orthorhombic Ba1 F4 Ni1 (space group Cmc2$_1$) by revPBE => formation energy -2.71 eV per atom
C14 ScFe2 (space group P63/mmc) by optB88-vdW => formation energy -0.30 eV per atom
orthorhombic Mn2 O4 Si1 (space group Pnma) by DFT-r2SCAN => formation energy -2.42 eV per atom [experimental value: formation enthalpy = -1730.5 kJ/mol, or -2.5622 eV/atom (298 K)]
monoclinic Rh1 Si1 (space group P2$_1$/c) by rVV10 => formation energy -0.66 eV per atom [experimental value: Rh1 Si1 (P213): formation enthalpy = -122.17 kJ/mol]